r²SCAN gives intermetallic Co10NiCu in P3m1, No. 156 a calculated bandgap of 0.00 eV.
rev-vdW-DF2 predicts that HfZrSnS6 (hafnium zirconium tin sulfide) in P3m1, No. 156 (+2% (0001) biaxial strain, out-of-plane dimension fixed) has a calculated bandgap of 0.82 eV.
HSE predicts that tetragonal BaO3Ti in P4mm, No. 99 has a calculated bandgap of 3.29 eV. Measurements on it find a band gap of 3.3 eV (n-type).
rVV10 gives cubic Laves phase HfV2 a calculated bandgap of 0.00 eV. In the lab, it shows a band gap of 0 eV (C15 Laves (MgCu2 type), a metal, no gap).
vdW-DF2 predicts that a sheet of SeTeW (uniaxial strain of +6% parallel to the shortest primitive vector) has a calculated bandgap of 0.00 eV.
GGA-PBEsol predicts that alpha′-Ag3In ((110) biaxial strain, ε = +1%) has a calculated bandgap of 0.00 eV.
GGA-PBE gives CGeSnTa in P3m1, No. 156 (at 3 GPa) a calculated bandgap of 0.00 eV.
HSE06@PBE gives ordered MoSe0.25Te1.75 in Pm, No. 6 ((001) biaxial strain, ε = +3%) a calculated bandgap of 0.82 eV.